Computed values

The mean line of the regular Si atoms inside the amorphous SiO2 in a stack of rutile SnO₂(101) covered with amorphous SiO₂ was studied in PBEsol ΔSCF on HSE06 geometries (remark: one small model of the interface), where its core-level Si 2p binding energy (from the valence band maximum of rutile SnO2, calibrated to one measured line) equals 100.69 eV.